Compound & Symmetry & System & Functional & Separation of the neighboring germanium atoms pulled apart most under tensile loading to 0% strain [Å] & Separation of the neighboring germanium atoms pulled apart most under tensile loading to 1% strain [Å] & Separation of the neighboring germanium atoms pulled apart most under tensile loading to 2.5% strain [Å] & Separation of the neighboring germanium atoms pulled apart most under tensile loading to 5% strain [Å] & Separation of the neighboring germanium atoms pulled apart most under tensile loading to 7.5% strain [Å] & Separation of the neighboring germanium atoms pulled apart most under tensile loading to 10% strain [Å] \\
\hline
germanium (Ge) & #227 & [221] tensile deformation with full transverse and shear relaxation & r²SCAN & 2.460 & 2.474 & 2.496 & 2.533 & 2.574 & 2.620 \\